[r²SCAN+rVV10] C₁₅H₁₂CoN₆O₃ in P1̄: electron occupation of the 2p subshell per nitrogen atom = 3.6, occupied N 2p band center relative to the valence band maximum = -4.78 eV, electron occupation of the 1s subshell per hydrogen atom = 0.5, occupied H 1s band center relative to the valence band maximum = -5.85 eV
[r²SCAN with spin–orbit coupling] KAg2FeV2O8 in P-3: magnetocrystalline anisotropy constant = -0.21 MJ/m³, magnetocrystalline anisotropy energy = -0.25 meV per magnetic atom
[r²SCAN+rVV10] TlYbInTe₃ in Cmcm: Fermi-level density of states = 0.47 per eV per atom
[r²SCAN+rVV10] LaPrO₂Br₂ in P4mm: m*_DOS (electrons) = 0.75 m₀, effective DOS N_c (T = 300 K) = 1.6e+19 cm⁻³, splitting between the lowest and second-lowest conduction bands = 0.62 eV, m_h = 1.4 m₀, hole density-of-states effective mass = 2.5 m₀, VB effective density of states at 300 K = 9.8e+19 cm⁻³
[r2SCAN] ZnP₂S₆ in C2/c: band gap pressure coefficient = -26.0 meV/GPa, calculated change in band gap per unit volumetric strain = 0.73 eV, calculated slope of the minimum direct gap vs. ln(V/V_0) = 0.73 eV, bulk modulus B = 28.1 GPa
[r²SCAN+U] La3YbCu2O8 in P4mm: mean La Bader volume = 17.6 Å3, mean Yb Bader volume = 12.4 Å3, mean Cu Bader volume = 12.0 Å3, mean O Bader volume = 12.8 Å3
[r²SCAN+rVV10] RaCrS₂ in P4/nmm: E_f = -1.62 eV per atom
[r²SCAN with spin–orbit coupling] Ca3SbAs in Cmce: valence-band spin splitting Δ_v = 0.00 meV, valence-band linear Rashba/Dresselhaus spin-splitting coefficient = 0.00 eV Å, spin-orbit-induced spin splitting in the conduction band = 0.00 meV, spin-splitting coefficient α_CB = 0.00 eV Å